First-principles data

Q: What does GGA-PBEsol give for Hf2Pt2InSb (P-4m2, no. 115)?
A: The volume is 21.0 Å³/atom.

Q: What does r²SCAN give for Zr4Mo (I4/m, no. 87)?
A: The width of the hyperbolic range of photon energy is 0.00 eV, the chroma C* is 1, the lightness L* is 78, the redness a* is -1, the yellowness b* is 0.0 and the least plasma energy over polarisations is 4.01 eV.

Q: What does r2SCAN+U+rVV10 give for V2O4F (C2/m, no. 12)?
A: The computed band gap is 0.73 eV.

Task: estimate the phonons alone in r2SCAN, at 300 K result for DyCuAl3 (I4mm, no. 107).
Answer: mean free path of electrons at 300 K in r2SCAN 16.5 nm

Task: estimate the PBEsol, from the optical spectrum result for Li16Cu32GaGe3Si12 (Im-3m, no. 229) (wavelength: 633, thickness: 10).
Answer: plasma energy of the free electrons 5.99 eV

Q: What does r²SCAN give for Ca2SnO4 (Pbca)?
A: The net moment is 0.00 μB/atom.

Task: estimate the r²SCAN result for HfGeS3 (Pnma, no. 62).
Answer: volume 24.2 Å³/atom

Q: What does r2SCAN+rVV10 give for Mg3PbO(221) (Pm-3m, no. 221)?
A: The work function is 4.07 eV.